First-principles data

- cesium tin(IV) iodide double perovskite, (111)-oriented surface, d_slab = 13.3 Å: PBEsol+D3 (remark: doubtful: it includes the strain energy of another functional's geometry) surface energy 0.19 J/m^2
- o-hafnium oxide (Pca2_1, No. 29), (100)-oriented surface, d_slab = 7.8 Å: vdW-DF-cx IP 7.13 eV
- CdZnS2 (P3m1, No. 156), Vac_Cd^{×} defect (site 3 of 4), 48 atoms/cell: SCAN (remark: doubtful: the moment doesn't fit the electron count, so bands are partly filled on this k-mesh) cell spin magnetic moment 1.55 Bohr magnetons, largest local spin magnetic moment μ_spin 0.280 Bohr magnetons
- SrSn3 (Pm-3m, No. 221): WC atomic volume 28.2 A^3/atom
- AuCuI2 (P3m1, No. 156), (11-20)-oriented surface, d_slab = 6.7 Å: PBE ⟨dNN⟩ 2.607 Å, z_max − z_min of the slab's atomic positions 4.894 Å, minimum distance between any two atoms 2.565 Å
- WVS2Se2 (P3m1, No. 156), Se_W^{×} defect, 24 atoms/cell: PBE+D3(BJ) mean density of states in a window of roughly ±0.4 eV centred on EF 0.471 states/eV per atom, spin polarisation of the electronic states near the Fermi level -12.66 %, cell spin magnetic moment 2.876 Bohr magnetons, largest local spin magnetic moment μ_spin 0.615 Bohr magnetons
- ScAlGa (Imma, No. 74): PBEsol atomic volume 17.2 A^3/atom
- Ag6InSn (P4/mmm), Sb substituting for Sn, under +3% of biaxial strain in the (001) plane, 1 in 4: LDA (remark: doubtful) mean density of states in a window of roughly ±0.4 eV centred on EF 0.264 states/eV per atom